DFT results

Sr<sub>2</sub>CoGe (space group R3m), -2% uniaxial strain along [0001] by SG4 -> density of states within about 0.2 eV of the Fermi level 1.048 states/eV per atom, energy relative to the unstrained cell 1.571 meV/atom, uniaxial stress, positive in tension -0.760 GPa
β-stannous sulfide by LDA (remark: doubtful: it includes the strain energy of another functional's geometry) -> formation energy -0.54 eV per atom; vs expt.: SnS (Pnma): formation enthalpy = -100 kJ/mol (298 K)
FePt<sub>2</sub>Ni (space group P4/mmm) by N12 -> formation energy -0.15 eV per atom
Zr7Mn2 (space group C2/m) by PET-OMat-S (machine-learned potential) -> formation energy -0.03 eV per atom
Hf<sub>2</sub>SnSiO<sub>8</sub> (space group Cmm2) by GGA-PBEsol -> electron effective mass 0.47 electron masses
MnPt<sub>2</sub>Sn (space group Fm-3m) by LDA -> density of states within about 0.2 eV of the Fermi level 0.557 states/eV per atom, mean Fermi velocity 5.942 10⁵ m/s, spin polarisation near the Fermi level -28.86 %, largest spin moment on one atom 3.519 μB
MoW<sub>3</sub>Te<sub>8</sub> (space group Imm2), -1% biaxial strain in the (010) plane by r²SCAN+rVV10 -> computed band gap 0.90 eV
BaSc<sub>2</sub>HfO<sub>6</sub> (space group P4/mmm), on the lattice of BaAl2HfO6 by GGA-PBEsol (remark: doubtful) -> hole mass (harmonic mean over directions) 0.886 m_e
MgBeMn2Te4 (space group R3m) by MACE-MPA-0 (machine-learned potential) (remark: not the ground state) -> bulk modulus 39 GPa
YbCoIn2 (space group Cmcm) by GGA-PBEsol (remark: doubtful) -> density of states within about 0.2 eV of the Fermi level 2.022 states/eV per atom
Fe3Co4 (space group R3) by EAM (force field) -> bulk modulus 151 GPa
In<sub>3</sub>B<sub>2</sub>Sb<sub>3</sub>P<sub>2</sub> (space group C2/m) by GGA-PBEsol -> mean distance from the B site to its 6 nearest neighbours 2.459 Å
TaMoRuCo<sub>4</sub>Rh (space group Amm2), +1.5% uniaxial strain along [100] by HSE -> volume 12.3 Å³ per atom
Zr<sub>2</sub>CoNiPb<sub>2</sub> (space group P-4m2) by PBEsol+DMFT -> largest lasting moment of a d shell in the paramagnet 0.641 μB, largest instantaneous moment of a d shell 1.476 μB, mass enhancement of the quasiparticles 1.503
Li2HPS4 (space group P1), -3% uniaxial strain along [100], other dimensions held by PET-MAD-S 1.6+D3(BJ) (machine-learned potential) -> energy relative to the unstrained cell 2.254 meV/atom, uniaxial stress, positive in tension -1.365 GPa
GeCO<sub>4</sub> (space group I-4) by HSE -> computed band gap 6.92 eV